First-principles data

We ran r²SCAN+rVV10 on Mo(C6H6)2 adsorbed on Si(100)-(2×1), with one H on each dimer atom (1.18 nm² cell) and found that its change in the surface-normal dipole moment per cell on adsorption, positive if its positive end is on the vacuum side is 0.34 e Å, its ΔE<sub>ZPE</sub> of adsorption is 0.02 eV and its molar entropy of adsorption (harmonic) at 250 °C and 1 bar is -160 J/(mol K). When a surface Ru atom (bonded to 9 Ru, and to C and Hf of the adsorbate; 0.1 Å above the adsorbate-free surface's top heavy atom) beside reacted HfCp2Me2 (split into C11H13Hf (on Ru) and CH3 (on Ru)) on bare Ru(0001) slab (surface coverage 0.99 nm⁻²) is calculated with r²SCAN ΔSCF on r²SCAN+rVV10 geometries (remark: its lab check passed, but had no case like this; other products may be lower), the E<sub>B</sub>(Ru 3d5/2) (E<sub>F</sub> = 0, calibrated to one experimental line) is 279.76 eV, the Ru 3d5/2 relative binding energy (substrate line set to zero) is -0.23 eV, the initial-state component of the Ru 3d5/2 binding energy shift with respect to the substrate line is -0.28 eV and the Ru 3d5/2 core-level shift from the substrate line (final-state part only) is 0.05 eV. When the reaction CH3CH(CH3)CH3* → CH3C(CH3)CH3* + H* on Mo/N-terminated β-Mo2N(001) is calculated with rev-vdW-DF2 (remark: not checked against measurements), the reaction energy relative to isolated adsorbed species, without coadsorbate interactions is -0.06 eV. We ran HISS on a regular Al-Sn bond near the interface of amorphous Al2O3 on SnO(001) (0.7 Å into the SnO from interface 1, total charge 0, reaction: Al-Sn + H2 → Al-H + H-Sn) (remark: one path at one site in one model; not checked against measurements) and found that its energy of the transition state relative to the final state is 0.41 eV. We ran r²SCAN-D4//ωB97X-D3(BJ) on gaseous RuCpH(CO)2 (name: dicarbonyl(cyclopentadienyl)hydridoruthenium) (remark: not checked against measurements; the ion is at best metastable; a dipole-bound anion wouldn't show in this basis) and found that its adiabatic EA is 0.31 eV. We ran rev-vdW-DF2 on an adlayer of TaCp on Al-terminated Al3Ta(110) (simulation cell of 1.4 nm² in the surface plane) (remark: not checked against measurements; lies above a mixture of thinner and denser layers in rev-vdW-DF2) and found that its E<sub>f</sub> per adsorbate at 2.2 nm⁻² (average, referenced to Ta(s), CH<sub>4</sub>(g) and H<sub>2</sub>(g)) is 4.76 eV and its E<sub>f</sub> per adsorbate at 3.6 nm⁻² (average, referenced to Ta(s), CH<sub>4</sub>(g) and H<sub>2</sub>(g)) is 4.99 eV. We ran transition-state theory on r²SCAN+rVV10 on one Ar atom on free-standing graphene with a divacancy whose 4 rim atoms are replaced by O (remark: not checked against measurements; rough, by a factor of ten or more; no tunnelling) and found that its log10 of the number of permeation-barrier crossings per pore per second from feed gas at 1 bar and 25 °C is -91.6, its log10(A/s⁻¹) for barrier crossing through the sheet, per pore, from the gas at 1 bar and 25 °C is 5.3, its log10 of the number of permeation-barrier crossings per pore per second from feed gas at 1 bar and 400 °C is -37.4 and its log10(A/s⁻¹) for barrier crossing through the sheet, per pore, from the gas at 1 bar and 400 °C is 5.5. We ran DD-r²SCAN on Mn on Ga's site in beta-Ga2O3 (space group C2/m) (on the Ga site with 6 O neighbours at a mean 2.00 Å, net spin 3 μB at charge +1 and 4 μB at charge 0) (remark: the host also self-traps holes; such barriers missed their lab check, and real ones can be far lower) and found that its classical hole capture barrier at charge 0 from the configuration coordinate diagram is 0.38 eV and its Marcus activation energy for hole capture by the defect in charge state 0 is 0.25 eV.